In the lab, KO2 (I4/mmm) shows a formation enthalpy of -284.9 kJ/mol (298.15 K).
Q: What does rVV10 give for tetragonal potassium hyperoxide?
A: The E_form is -1.04 eV atom⁻¹.

Measurements on AuSn4 (phase not stated) find a formation enthalpy of -9.25 kcal/mol (298.15 K).
Q: What does revPBE give for η-AuSn4 (Ccce)?
A: The E_form is -0.05 eV atom⁻¹.